Computed values

| formula | space group | system | functional | result |
|---|---|---|---|---|
| Ti3CuAl2 | P2/m | neutral aluminum on the copper site, periodic cell with 24 atoms | r2SCAN | average outward movement of the atoms coordinating the defect site 0.016 Å; displacement d_max of the most displaced host atom 0.049 Å |
| YSc2Cu | - | (110)-cut slab, ~8 Å thick, indexed on the ordered crystal's axes | HSE06 | DOS within ~0.2 eV of E_F 0.807 states/eV per atom |
| Ca2Cu3Zn | P6_3/mmc | - | r2SCAN | volume 17.7 Å3/atom |
| Zr2Zn3Al3 | Pmmm | neutral Zn-on-Zr antisite, 32-atom cell, from the pure elements | PET-OMAD-S (machine-learned potential) | defect formation energy 2.72 eV |